Simulation summary

a free-standing (011) film of 8 cation layers cut from polar orthorhombic (Pca21) HfO2, polar axis c, with 1 × (O replaced by 2 Cl) on each face per 37 Å² cell by r2SCAN+rVV10 (remark: not checked against measurements; it may have no barrier to the lower form; only metastable) -> average bond length d_avg in cation layer 1 counted from the face on the positive side of the polarization 2.144 angstrom, average bond length d_avg in cation layer 2 counted from the face on the positive side of the polarization 2.146 angstrom, average bond length d_avg in cation layer 3 counted from the face on the positive side of the polarization 2.115 angstrom, average bond length d_avg in cation layer 4 counted from the face on the positive side of the polarization 2.115 angstrom, average bond length d_avg in cation layer 5 counted from the face on the positive side of the polarization 2.113 angstrom, average bond length d_avg in cation layer 6 counted from the face on the positive side of the polarization 2.113 angstrom
slab model of the tetragonal Hf0.5Zr0.5O2 (101) surface (P42/nmc, free-standing, 5 cation layers), indexing cell: 3.6 × 3.6 × 5.2 Å, cation order: alternating Hf/Zr planes, HCl coverage: 1 per 45 Å² cell on each face by r2SCAN+rVV10 (remark: not checked against measurements) -> ⟨d_bond⟩ in cation layer 1 from the surface (both faces averaged) 2.149 angstrom, ⟨d_bond⟩ in cation layer 2 from the surface (both faces averaged) 2.151 angstrom, ⟨d_bond⟩ in cation layer 3 from the surface (both faces averaged) 2.154 angstrom
freestanding (100)-oriented monoclinic ZrO2 (P21/c) thin film with a thickness of 6 cation layers, each face with 1 extra O in peroxide form per 28 Å² surface cell by r2SCAN+rVV10 (remark: not checked against measurements) -> ⟨d_bond⟩ in cation layer 1 from the surface (both faces averaged) 2.131 angstrom, ⟨d_bond⟩ in cation layer 2 from the surface (both faces averaged) 2.139 angstrom, ⟨d_bond⟩ in cation layer 3 from the surface (both faces averaged) 2.144 angstrom